Calculated properties

Within PBEsol on HSE06 geometries, a nearest-neighbor N_{O}–Li_{Mg} pair in rock-salt magnesium oxide (charge +3, spin 1/2, about Cs symmetry, nucleus: Mg with 6 O at 1.97 to 2.15 Å and 1 N at 2.46 Å, 2.46 Å from the atom with the most spin) (remark: the isotropic part lacks core polarization) is found to have a ²⁵Mg Fermi contact term a_iso of -2.21 MHz and an anisotropic ²⁵Mg hyperfine coupling constant b (A∥ = a + 2b) of -0.41 MHz.
Within HSE06 hybrid DFT, a nearest-neighbor Mg_{Al}–Mg_{Al} pair in corundum (alumina) (charge +1, spin 3/2, about C1 symmetry, nucleus: Mg with 6 O at 1.90 to 2.28 Å, part of the defect, 2.01 Å from the atom with the most spin) (remark: the ground state is unsure; the isotropic part lacks core polarization) is found to have a ²⁵Mg Fermi contact term a_iso of 1.54 MHz and an anisotropic ²⁵Mg hyperfine coupling constant b (A∥ = a + 2b) of 0.15 MHz.
Within r²SCAN on HSE06 geometries, Mg on Hf's site next to Si on Hf's site in HfO2 (Pca21) (charge -3, spin 1/2, about C1 symmetry, nucleus: Mg with 6 O at 2.11 to 2.27 Å, part of the defect, 3.19 Å from the atom with the most spin) (remark: the electron may be partly the host's own; the isotropic part lacks core polarization) is found to have a ²⁵Mg Fermi contact term a_iso of -1.50 MHz and an anisotropic ²⁵Mg hyperfine coupling constant b (A∥ = a + 2b) of -0.17 MHz.
Within r²SCAN on HSE06 geometries, Mg on Al's site next to Zr on Al's site in wurtzite AlN (P63mc) (charge +1, spin 1/2, about Cs symmetry, nucleus: Mg with 4 N at 1.99 to 2.18 Å, part of the defect, 2.18 Å from the atom with the most spin) (remark: the isotropic part lacks core polarization) is found to have a ²⁵Mg Fermi contact term a_iso of 6.25 MHz and an anisotropic ²⁵Mg hyperfine coupling constant b (A∥ = a + 2b) of -1.91 MHz.
Fe on Ga's site next to Mg on Ga's site in wurtzite GaN (P63mc) (charge -1, spin 5/2, about Cs symmetry, nucleus: Mg with 4 N at 2.03 to 2.05 Å, part of the defect, 3.16 Å from the atom with the most spin) was studied in PBEsol on HSE06 geometries (remark: the isotropic part lacks core polarization), where its ²⁵Mg Fermi contact term a_iso equals -0.53 MHz and its anisotropic ²⁵Mg hyperfine coupling constant b (A∥ = a + 2b) equals -0.17 MHz.
Within PBEsol on HSE06 geometries, F on O's site next to Mg on Ti's site in anatase TiO2 (I41/amd) (charge 0, spin 1/2, about C2v symmetry, nucleus: Mg with 5 O at 2.03 to 2.17 Å and 1 F at 2.08 Å, part of the defect, 2.17 Å from the atom with the most spin) (remark: this charge is never the stable one; the isotropic part lacks core polarization) is found to have a ²⁵Mg Fermi contact term a_iso of 1.51 MHz and an anisotropic ²⁵Mg hyperfine coupling constant b (A∥ = a + 2b) of -0.22 MHz.
Within PBEsol on HSE06 geometries, a nearest-neighbor Mg_{Si}–B_{Si} pair in 4H-silicon carbide (#186) (4H polytype, charge +1, spin 1, on the quasi-cubic site of Si and the quasi-cubic site of Si, about C1 symmetry, nucleus: Mg with 4 C at 2.15 to 2.29 Å, part of the defect, 2.15 Å from the atom with the most spin) (remark: the isotropic part lacks core polarization) is found to have a ²⁵Mg Fermi contact term a_iso of 4.46 MHz and an anisotropic ²⁵Mg hyperfine coupling constant b (A∥ = a + 2b) of 0.98 MHz.
Mg on C's site next to Si on C's site in C (Fd-3m) (charge -1, spin 1/2, about Cs symmetry, nucleus: Mg with 9 C at 1.80 to 2.22 Å and 1 Si at 2.22 Å, part of the defect, 1.8 Å from the atom with the most spin) was studied in r²SCAN on HSE06 geometries (remark: the isotropic part lacks core polarization), where its ²⁵Mg Fermi contact term a_iso equals 4.09 MHz and its anisotropic ²⁵Mg hyperfine coupling constant b (A∥ = a + 2b) equals -2.07 MHz.
Within DD-PBE0 on HSE06 geometries, a nearest-neighbor S_{O}–Mg_{Ga} pair in beta-gallium oxide (charge 0, spin 1/2, on the O site with 3 Ga at a mean 1.91 Å and the Ga site with 6 O at a mean 2.00 Å, about C1 symmetry, nucleus: Mg with 5 O at 1.97 to 2.14 Å and 1 S at 2.55 Å, part of the defect, 2.55 Å from the atom with the most spin) (remark: this charge is never the stable one; the isotropic part lacks core polarization) is found to have a ²⁵Mg Fermi contact term a_iso of -1.77 MHz and an anisotropic ²⁵Mg hyperfine coupling constant b (A∥ = a + 2b) of -0.92 MHz.
A nearest-neighbor Li_{i}–Mg_{Si} pair in alpha-quartz silica (charge 0, spin 1/2, about C1 symmetry, nucleus: Mg with 4 O at 1.83 to 1.99 Å and 1 Li at 2.60 Å, part of the defect, 1.99 Å from the atom with the most spin) was studied in HSE06 hybrid DFT (remark: the isotropic part lacks core polarization), where its ²⁵Mg Fermi contact term a_iso equals 2.65 MHz and its anisotropic ²⁵Mg hyperfine coupling constant b (A∥ = a + 2b) equals -0.29 MHz.
A nearest-neighbor Zn_{Ga}–Mg_{Ga} pair in zinc-blende gallium phosphide (#216) (charge -1, spin 1/2, about Cs symmetry, nucleus: Mg with 4 P at 2.45 to 2.52 Å, part of the defect, 2.52 Å from the atom with the most spin) was studied in r²SCAN on HSE06 geometries (remark: probably depends on the cell's size; the isotropic part lacks core polarization), where its ²⁵Mg Fermi contact term a_iso equals 0.42 MHz and its anisotropic ²⁵Mg hyperfine coupling constant b (A∥ = a + 2b) equals -1.06 MHz.
Mg on Hf's site next to W on Hf's site in HfZrO4 (Pc) (polar orthorhombic phase, Hf and Zr in alternate (001) planes, charge -2, spin 1, about C1 symmetry, nucleus: Mg with 6 O at 2.07 to 2.30 Å, part of the defect, 3.57 Å from the atom with the most spin) was studied in PBEsol on HSE06 geometries (remark: the isotropic part lacks core polarization), where its ²⁵Mg Fermi contact term a_iso equals -1.02 MHz and its anisotropic ²⁵Mg hyperfine coupling constant b (A∥ = a + 2b) equals -0.13 MHz.